compound, space group, system, functional, result
O8Rb3ScV2, P-3m1, -, "r2SCAN+rVV10, averaged at 300 K", avg. mh* 3.30 mₑ
LiY2Zn16, R3m, -, r2SCAN+rVV10, ΔHf -0.29 eV per atom
AuBi3Se2, P-3m1, -, r2SCAN+rVV10, exfoliation energy (E_exf) 43.1 meV/Å^2
AlAu2Ti, Fm-3m, (211) facet, r²SCAN, WF 4.32 eV